First-principles data

| Compound | Space group | System | Functional | Remark | Result |
|---|---|---|---|---|---|
| TaN | P-62m | Sc migration by the vacancy mechanism, on Ta's site, paired with a vacancy of Ta, rich limits set by the pure elements or spontaneous vacancies, ignoring other compounds | PBEsol on r2SCAN geometries | the same calculation in r2SCAN missed its lab check; may not be converged with the cell's size; diffusion in real samples may be far faster | activation energy of diffusion with equilibrium vacancies (Ta-rich) 7.25 eV; activation energy of diffusion with equilibrium vacancies (N-rich) 4.56 eV |
| Al₃Ru₂ | I4/mmm | vacancy-mediated lanthanum diffusion, Ru-site species + V_Ru pair, chemical-potential range cut off by elemental precipitation or spontaneous vacancies, stability against other compounds not imposed | RPBE on r2SCAN geometries | the same calculation in r2SCAN missed its lab check; diffusion in real samples may be far faster | activation energy of diffusion with equilibrium vacancies (Ru-rich) 4.47 eV; activation energy of diffusion with equilibrium vacancies (Al-rich) 2.79 eV |
| hafnium (Hf) | P6₃/mmc | vacancy-mediated osmium diffusion, Hf-site substitutional–vacancy pair, vacancy also on the Hf site | DFT-r2SCAN | this method missed its lab check on differences between solutes | activation energy of diffusion with equilibrium vacancies 3.39 eV; activation energy of diffusion at a fixed vacancy concentration 0.87 eV |
| NiSi2 | Fm-3m | Zn migration by the vacancy mechanism, on Si's site, paired with a vacancy of Si, rich limits set by the pure elements or spontaneous vacancies, ignoring other compounds | PBEsol on r2SCAN geometries | the same calculation in r2SCAN missed its lab check; an upper bound; diffusion in real samples may be far faster | activation energy of diffusion with equilibrium vacancies (Ni-rich) 1.49 eV; activation energy of diffusion with equilibrium vacancies (Si-rich) 2.17 eV |
| OsAl | Pm-3m | Li migration by the vacancy mechanism, on Os's site, paired with a vacancy of Os, rich limits set by the pure elements or spontaneous vacancies, ignoring other compounds | optB86b-vdW on r2SCAN geometries | the same calculation in r2SCAN missed its lab check; an upper bound; diffusion in real samples may be far faster | activation energy of diffusion with equilibrium vacancies (Os-rich) 3.94 eV; activation energy of diffusion with equilibrium vacancies (Al-rich) 3.20 eV |
| purple gold (AuAl₂) | Fm3̄m | vacancy-mediated niobium diffusion, Al-site species + V_Al pair, chemical-potential range cut off by elemental precipitation or spontaneous vacancies, stability against other compounds not imposed | PBEsol on r2SCAN geometries | the same calculation in r2SCAN missed its lab check; diffusion in real samples may be far faster | activation energy of diffusion with equilibrium vacancies (Au-rich) 2.18 eV; activation energy of diffusion with equilibrium vacancies (Al-rich) 2.86 eV |
| Nb4N3 | I4/mmm | K migration by the vacancy mechanism, on Nb's site, paired with a vacancy of Nb, rich limits set by the pure elements or spontaneous vacancies, ignoring other compounds | RPBE on r2SCAN geometries | the same calculation in r2SCAN missed its lab check; diffusion in real samples may be far faster | activation energy of diffusion with equilibrium vacancies (Nb-rich) 4.64 eV; activation energy of diffusion with equilibrium vacancies (N-rich) 3.26 eV |
| palladium silicide (Pd₂Si) | P6̄2m | vacancy-mediated rhenium diffusion, Pd-site species + V_Pd pair, chemical-potential range cut off by elemental precipitation or spontaneous vacancies, stability against other compounds not imposed | optB86b-vdW on r2SCAN geometries | the same calculation in r2SCAN missed its lab check; diffusion in real samples may be far faster | activation energy of diffusion with equilibrium vacancies (Pd-rich) 2.85 eV; activation energy of diffusion with equilibrium vacancies (Si-rich) 1.84 eV |
| tungsten carbide (WC) | P6̄m2 | vacancy-mediated rhodium diffusion, C-site species + V_C pair, chemical-potential range cut off by elemental precipitation or spontaneous vacancies, stability against other compounds not imposed | optB86b-vdW on r2SCAN geometries | the same calculation in r2SCAN missed its lab check; an upper bound; diffusion in real samples may be far faster | activation energy of diffusion with equilibrium vacancies (W-rich) 4.67 eV; activation energy of diffusion with equilibrium vacancies (C-rich) 5.16 eV |
| hafnium monocarbide (HfC) | Fm3̄m | vacancy-mediated indium diffusion, Hf-site species + V_Hf pair, chemical-potential range cut off by elemental precipitation or spontaneous vacancies, stability against other compounds not imposed | RPBE on r2SCAN geometries | the same calculation in r2SCAN missed its lab check; a lower resting form isn't counted; a lower path may be missing; diffusion in real samples may be far faster | activation energy of diffusion with equilibrium vacancies (Hf-rich) 10.54 eV; activation energy of diffusion with equilibrium vacancies (C-rich) 9.42 eV |
| TaSi2 | P6222 | Ir migration by the vacancy mechanism, on Ta's site, paired with a vacancy of Ta, rich limits set by the pure elements or spontaneous vacancies, ignoring other compounds | DFT-r2SCAN | this method missed its lab check; an upper bound; a lower path may be missing; diffusion in real samples may be far faster | activation energy of diffusion with equilibrium vacancies (Ta-rich) 8.97 eV; activation energy of diffusion with equilibrium vacancies (Si-rich) 7.59 eV |
| diniobium nitride (Nb₂N) | P3̄1m | vacancy-mediated sodium diffusion, Nb-site species + V_Nb pair, chemical-potential range cut off by elemental precipitation or spontaneous vacancies, stability against other compounds not imposed | optB86b-vdW on r2SCAN geometries | the same calculation in r2SCAN missed its lab check; diffusion in real samples may be far faster | activation energy of diffusion with equilibrium vacancies (Nb-rich) 6.28 eV; activation energy of diffusion with equilibrium vacancies (N-rich) 4.71 eV |
| TiSi2 | Cmcm | Mo migration by the vacancy mechanism, on Ti's site, paired with a vacancy of Ti, axes a < c < b, rich limits set by the pure elements or spontaneous vacancies, ignoring other compounds | RPBE on r2SCAN geometries | the same calculation in r2SCAN missed its lab check; diffusion in real samples may be far faster | activation energy of diffusion with equilibrium vacancies (Ti-rich) 7.08 eV; activation energy of diffusion with equilibrium vacancies (Si-rich) 5.70 eV |
| dititanium nitride (Ti₂N) | P4₂/mnm | vacancy-mediated bismuth diffusion, Ti-site species + V_Ti pair, chemical-potential range cut off by elemental precipitation or spontaneous vacancies, stability against other compounds not imposed | DFT-r2SCAN | this method missed its lab check; diffusion in real samples may be far faster | activation energy of diffusion with equilibrium vacancies (Ti-rich) 4.10 eV; activation energy of diffusion with equilibrium vacancies (N-rich) 1.90 eV |
| TiSi | Pnma | W migration by the vacancy mechanism, on Ti's site, paired with a vacancy of Ti, axes b < c < a, rich limits set by the pure elements or spontaneous vacancies, ignoring other compounds | optB86b-vdW on r2SCAN geometries | the same calculation in r2SCAN missed its lab check; diffusion in real samples may be far faster | activation energy of diffusion with equilibrium vacancies (Ti-rich) 6.91 eV; activation energy of diffusion with equilibrium vacancies (Si-rich) 5.37 eV |
| tantalum monocarbide (TaC) | Fm3̄m | vacancy-mediated cadmium diffusion, Ta-site species + V_Ta pair, chemical-potential range cut off by elemental precipitation or spontaneous vacancies, stability against other compounds not imposed | optB86b-vdW on r2SCAN geometries | the same calculation in r2SCAN missed its lab check; an upper bound; diffusion in real samples may be far faster | activation energy of diffusion with equilibrium vacancies (Ta-rich) 8.33 eV; activation energy of diffusion with equilibrium vacancies (C-rich) 7.73 eV |
| zirconium monocarbide (ZrC) | Fm3̄m | vacancy-mediated iron diffusion, Zr-site species + V_Zr pair, chemical-potential range cut off by elemental precipitation or spontaneous vacancies, stability against other compounds not imposed | optB86b-vdW on r2SCAN geometries | the same calculation in r2SCAN missed its lab check; a lower path may be missing; diffusion in real samples may be far faster | activation energy of diffusion with equilibrium vacancies (Zr-rich) 9.99 eV; activation energy of diffusion with equilibrium vacancies (C-rich) 8.80 eV |
| molybdenum mononitride (MoN) | Pnma | vacancy-mediated tantalum diffusion, on the Mo site, paired with a V_Mo, axes b < c < a, rich limits from the pure elements or spontaneous vacancy formation, competing phases ignored | PBEsol on r2SCAN geometries | the same calculation in r2SCAN missed its lab check; the perfect host can distort, which makes this less sure; a lower path may be missing; diffusion in real samples may be far faster | activation energy of diffusion with equilibrium vacancies (Mo-rich) 4.10 eV; activation energy of diffusion with equilibrium vacancies (N-rich) 3.03 eV |
| Zr | P63/mmc | Nb migration by the vacancy mechanism, on Zr's site, paired with a vacancy of Zr | optB86b-vdW on r2SCAN geometries | the same calculation in r2SCAN missed its lab check on differences between solutes | activation energy of diffusion with equilibrium vacancies 2.71 eV; activation energy of diffusion at a fixed vacancy concentration 0.54 eV |
| vanadium aluminum carbide (V₂AlC) | P6₃/mmc | vacancy-mediated zinc diffusion, Al-site substitutional–vacancy pair, vacancy also on the Al site | optB86b-vdW on r2SCAN geometries | the same calculation in r2SCAN missed its lab check; diffusion in real samples may be far faster | activation energy of diffusion with equilibrium vacancies (against bulk Al) 3.66 eV |
| Mo3Al | Pm-3n | Zr migration by the vacancy mechanism, on Mo's site, paired with a vacancy of Mo, rich limits set by the pure elements or spontaneous vacancies, ignoring other compounds | PBEsol on r2SCAN geometries | the same calculation in r2SCAN missed its lab check; an upper bound; diffusion in real samples may be far faster | activation energy of diffusion with equilibrium vacancies (Mo-rich) 6.65 eV; activation energy of diffusion with equilibrium vacancies (Al-rich) 6.33 eV |
| trinickel silicide (Ni₃Si) | Pm3̄m | vacancy-mediated calcium diffusion, Ni-site species + V_Ni pair, chemical-potential range cut off by elemental precipitation or spontaneous vacancies, stability against other compounds not imposed | PBEsol on r2SCAN geometries | the same calculation in r2SCAN missed its lab check; diffusion in real samples may be far faster | activation energy of diffusion with equilibrium vacancies (Ni-rich) 2.36 eV; activation energy of diffusion with equilibrium vacancies (Si-rich) 1.66 eV |
| vanadium mononitride (VN) | P6̄m2 | vacancy-mediated gold diffusion, N-site species + V_N pair, chemical-potential range cut off by elemental precipitation or spontaneous vacancies, stability against other compounds not imposed | optB86b-vdW on r2SCAN geometries | the same calculation in r2SCAN missed its lab check; an upper bound; diffusion in real samples may be far faster | activation energy of diffusion with equilibrium vacancies (V-rich) 3.62 eV; activation energy of diffusion with equilibrium vacancies (N-rich) 6.35 eV |
| ruthenium monosilicide (RuSi) | Pm3̄m | vacancy-mediated gallium diffusion, Si-site species + V_Si pair, chemical-potential range cut off by elemental precipitation or spontaneous vacancies, stability against other compounds not imposed | optB86b-vdW on r2SCAN geometries | the same calculation in r2SCAN missed its lab check; may not be converged with the cell's size; diffusion in real samples may be far faster | activation energy of diffusion with equilibrium vacancies (Ru-rich) 1.78 eV; activation energy of diffusion with equilibrium vacancies (Si-rich) 2.38 eV |
| copper (Cu) | Fm3̄m | vacancy-mediated beryllium diffusion, Cu-site substitutional–vacancy pair, vacancy also on the Cu site | optB86b-vdW on r2SCAN geometries | the same calculation in r2SCAN missed its lab check on differences between solutes | activation energy of diffusion with equilibrium vacancies 1.68 eV; activation energy of diffusion at a fixed vacancy concentration 0.54 eV |
| nickel monoaluminide (NiAl) | Pm3̄m | vacancy-mediated potassium diffusion, Ni-site species + V_Ni pair, chemical-potential range cut off by elemental precipitation or spontaneous vacancies, stability against other compounds not imposed | optB86b-vdW on r2SCAN geometries | the same calculation in r2SCAN missed its lab check; may not be converged with the cell's size; an upper bound; diffusion in real samples may be far faster | activation energy of diffusion with equilibrium vacancies (Ni-rich) 3.37 eV; activation energy of diffusion with equilibrium vacancies (Al-rich) 2.31 eV |
| IrSi | Pnma | Si migration by the vacancy mechanism, self-diffusion, axes b < a < c, rich limits set by the pure elements or spontaneous vacancies, ignoring other compounds | RPBE on r2SCAN geometries | the same calculation in r2SCAN missed its lab check; diffusion in real samples may be far faster | activation energy of diffusion with equilibrium vacancies (Ir-rich) 2.98 eV; activation energy of diffusion with equilibrium vacancies (Si-rich) 4.31 eV |
| rhodium aluminide (RhAl) | Pm3̄m | vacancy-mediated magnesium diffusion, Al-site species + V_Al pair, chemical-potential range cut off by elemental precipitation or spontaneous vacancies, stability against other compounds not imposed | optB86b-vdW on r2SCAN geometries | the same calculation in r2SCAN missed its lab check; diffusion in real samples may be far faster | activation energy of diffusion with equilibrium vacancies (Rh-rich) 2.11 eV; activation energy of diffusion with equilibrium vacancies (Al-rich) 3.84 eV |
| niobium disilicide (NbSi₂) | P6₂22 | vacancy-mediated palladium diffusion, Nb-site species + V_Nb pair, chemical-potential range cut off by elemental precipitation or spontaneous vacancies, stability against other compounds not imposed | DFT-r2SCAN | this method missed its lab check; an upper bound; diffusion in real samples may be far faster | activation energy of diffusion with equilibrium vacancies (Nb-rich) 8.47 eV; activation energy of diffusion with equilibrium vacancies (Si-rich) 6.86 eV |
| W2C | P-31m | Pd migration by the vacancy mechanism, on W's site, paired with a vacancy of W, rich limits set by the pure elements or spontaneous vacancies, ignoring other compounds | DFT-r2SCAN | this method missed its lab check; diffusion in real samples may be far faster | activation energy of diffusion with equilibrium vacancies (W-rich) 4.18 eV; activation energy of diffusion with equilibrium vacancies (C-rich) 4.14 eV |
| AlSc | Pm3̄m | vacancy-mediated magnesium diffusion, Sc-site species + V_Sc pair, chemical-potential range cut off by elemental precipitation or spontaneous vacancies, stability against other compounds not imposed | RPBE on r2SCAN geometries | the same calculation in r2SCAN missed its lab check; the whole cell distorts, so it may depend on the cell's size; an upper bound; diffusion in real samples may be far faster | activation energy of diffusion with equilibrium vacancies (Sc-rich) 2.39 eV; activation energy of diffusion with equilibrium vacancies (Al-rich) 1.52 eV |
| niobium mononitride (NbN) | P6̄m2 | vacancy-mediated titanium diffusion, Nb-site species + V_Nb pair, chemical-potential range cut off by elemental precipitation or spontaneous vacancies, stability against other compounds not imposed | DFT-r2SCAN | this method missed its lab check; diffusion in real samples may be far faster | activation energy of diffusion with equilibrium vacancies (Nb-rich) 6.44 eV; activation energy of diffusion with equilibrium vacancies (N-rich) 3.78 eV |